{"formula": "TlSbS2", "sg": "R-3", "xc": "r2SCAN", "magnetization M [μB/atom]": 0.00}
{"formula": "rhombohedral Ni3Mg2Ge", "sg": "R-3m, no. 166", "xc": "r2SCAN", "magnetization M [μB/atom]": 0.00}
{"formula": "orthorhombic CaGe2O5", "xc": "SCAN", "magnetization M [μB/atom]": 0.00}
{"formula": "InAlOTe2", "sg": "Cm", "xc": "r2SCAN+rVV10", "magnetization M [μB/atom]": 0.00}
{"formula": "tetragonal Co2ZrSi2", "sg": "I4/mmm, no. 139", "xc": "r2SCAN", "magnetization M [μB/atom]": 0.00}
{"formula": "trigonal Sn2AgRh3", "sg": "P-3m1, no. 164", "xc": "r2SCAN", "magnetization M [μB/atom]": 0.00}
{"formula": "orthorhombic NiMg7Bi2O11", "sg": "Aem2, no. 39", "xc": "r2SCAN+U", "magnetization M [μB/atom]": 0.00}
{"formula": "stannite-type SnZnAg2S4", "xc": "r2SCAN", "magnetization M [μB/atom]": 0.00}